Cs2Li4ReO6 [P-3m1], in the unit cell of Cs2Li4UO6; HSE06 hybrid DFT; net magnetization 0.08 Bohr magnetons per atom
BaSn2Te3 [P-3m1], ordered P3m1 structure with 17% unlike-atom pairs; HSE06 hybrid DFT; theoretical density 5.844 g cm⁻³; mean nearest-neighbor separation 3.280 Å; unit-cell parameter a 4.652 Å; unit-cell edge length c 22.97 Å
C22H18O2 [P-1]; rev-vdW-DF2 (remark: doubtful); hole effective mass m_h* harmonically averaged over directions 3.943 m_e
Pb3Sn2Se5 [I4/mmm], (001) in-plane biaxial strain of +0.5%; vdW-DF2; E_strained − E_unstrained 0.486 meV atom⁻¹; mean in-plane stress σ_∥ (positive = tensile) 0.505 GPa
MgCd4O5 [I4/m], ε = +2% along [100], all other strain components zero; r2SCAN meta-GGA (remark: doubtful: two programs disagree under PBEsol); E_strained − E_unstrained 3.013 meV atom⁻¹
ZrCr2AlC2 [P6_3/mmc]; DFT (PBEsol); polycrystalline shear wave velocity 4.369 km s⁻¹; elastic Debye temperature θ_D 633.1 K
BaEu4Y4 [I4/mmm]; DFT (PBEsol); theoretical density 5.854 g cm⁻³; mean nearest-neighbor separation 3.592 Å; unit-cell parameter a 10.97 Å; unit-cell edge length c 5.186 Å; average distance from the Eu site to its 12 nearest neighbors 3.649 Å
Au2CuPbS4 [I-42m]; PET-OMat-S (machine-learned potential); formation energy from the elements -0.05 eV per atom
Ba2CoPO6 [Fm-3m], ferromagnetic; r2SCAN meta-GGA; atomic volume 11.7 Å3/atom
CsCr5Se8 [C2/m]; HSE06 hybrid DFT; net magnetization 1.07 Bohr magnetons per atom
NiTa2Cl12 [P-1], -1.2% axial strain in the [100] direction; rVV10 (remark: doubtful); conduction-band effective mass 4.13 m_e
In2Ga3AlAs6 [C222], (001) in-plane biaxial strain of +3%; PET-MAD-S 1.6 (machine-learned potential); E_strained − E_unstrained 12.00 meV atom⁻¹; mean in-plane stress σ_∥ (positive = tensile) 2.560 GPa
VFeCoNi [Pmmm]; DFT (PBEsol) (remark: doubtful); density of states within about 0.2 eV of the Fermi energy 0.564 states/eV per atom; mean magnitude of the group velocity on the Fermi surface 2.984 10⁵ m/s; spin polarisation of the electronic states near the Fermi level -53.29 %; maximum local spin moment 1.725 μ_B; magnetocrystalline anisotropy energy (positive for an easy axis) -0.011 meV atom⁻¹; magnetocrystalline anisotropy energy density (positive for an easy axis) -0.167 MJ/m³
Fe3Ni2 [P4/mmm]; r2SCAN meta-GGA; density of states within about 0.2 eV of the Fermi energy 0.657 states/eV per atom; spin polarisation of the electronic states near the Fermi level -60.68 %; maximum local spin moment 2.955 μ_B [measured: Fe0.6Ni0.4 (alloy, Fm-3m): ordered moment 2.44 μB (polycrystal, for Fe, 298 K, disordered, neutron scattering)]
YOs2Ge2 [I4/mmm]; DFT-LDA; density of states within about 0.2 eV of the Fermi energy 0.601 states/eV per atom
gamma-TiAl, +2.25% axial strain in the [110] direction; r2SCAN meta-GGA; unit-cell parameter a 2.837 Å; unit-cell edge length c 4.027 Å; theoretical density 3.836 g cm⁻³; mean nearest-neighbor separation 2.822 Å; minimum first-shell distance around Ti 2.822 Å; longest Ti–X distance (X = first-shell neighbor) 2.863 Å [measured: TiAl (tetragonal P4/mmm): a = 2.831, c = 4.067 Å (phase in multiphase Ta-doped Ti-Al alloy, XRD Rietveld refinement); unstrained TiAl (L1_0, P4/mmm): density 3.89 g/cm³]
PdSeBr [C2/m]; TASK; calculated lowest direct band-gap energy E_dir 1.450 eV
N [P6_3/mmc], (0001) in-plane biaxial strain of -2%; rev-vdW-DF2 (remark: doubtful); hole effective mass m_h* harmonically averaged over directions 3.400 m_e
Mn6NiBi2 [P-62m], (10-10) in-plane biaxial strain of -1%; optB88-vdW (remark: doubtful); spin polarisation of the electronic states near the Fermi level 30.58 %
zinc-blende NbN, under 1.5 GPa pressure; RPA@r2SCAN; enthalpy difference with respect to the P63/mmc structure 384.5 meV atom⁻¹
HfCr4Al3 [P4/mmm]; HSE06 hybrid DFT (remark: doubtful: it relaxed to a cell whose proportions differ from the given one's by over 8%); formation energy from the elements -0.04 eV per atom
K4Te3Se [Pm]; Hartree-Fock; median energy of optical transitions 11.73 eV
Sc2FeRu3C2P2 [Cm]; DFT-LDA; density of states within about 0.2 eV of the Fermi energy 0.403 states/eV per atom
CaReF6 [R-3], -1.6% axial strain in the [0001] direction; HSE06 hybrid DFT; extinction coefficient at 589 nm 0.000
MnNi2Al5 [I4/mmm]; DFT (PBEsol); formation energy from the elements -0.42 eV per atom
CsAgSe [Cmcm]; r2SCAN meta-GGA; calculated lowest direct band-gap energy E_dir 2.204 eV
HP-Bi2O3 [P31c]; r2SCAN meta-GGA; unit-cell parameter a 7.794 Å; unit-cell edge length c 6.079 Å; theoretical density 9.679 g cm⁻³; mean nearest-neighbor separation 2.130 Å [measured: Bi2O3 (α (bismite), P21/c): density 9.371 g/cm³ (X-ray)]
trigonal Se [P3_121], +3% shear, axes [11-20] and [0001]; SCAN+rVV10 (remark: doubtful: it relaxed to a cell whose proportions differ from the given one's by over 8%); strong-absorption onset (α = 10 μm⁻¹) 1.618 eV; 589 nm reflectivity 34.76 %; index of refraction at 589 nm 3.768; extinction coefficient at 589 nm 0.606; index of refraction at 193 nm 1.645; extinction coefficient at 193 nm 1.272 [measured: unstrained Se (P3121): refractive index 3 (at 589 nm, in the basal plane, 298 K)]
BiSe2 [Ibam]; DFT (PBEsol); density of states within about 0.4 eV of the Fermi energy 0.288 states/eV per atom
SrPb5Te6 [C2/m], (001) in-plane biaxial strain of -3%; HSE06 hybrid DFT; longest Sr–X distance (X = first-shell neighbor) 3.285 Å; strain component in the direction normal to (001) 3.142 %
SrBa2YTe4 [P2/m]; MACE-MPA-0 (machine-learned potential); atomic volume 38.0 Å3/atom
Sb2AsTe [R-3m], in the unit cell of Bi2AsTe; optB86b-vdW (remark: doubtful); density of states within about 0.2 eV of the Fermi energy 0.690 states/eV per atom; mean magnitude of the group velocity on the Fermi surface 8.734 10⁵ m/s